First-principles data

[hybrid DFT (HSE06)] InSiTe₃, Al_{Si} in a sheet, substituted fraction x = 1/6: calculated width of the largest electronic gap close to E_F = 1.471 eV, calculated gap between the highest occupied and lowest unoccupied levels = 0.000 eV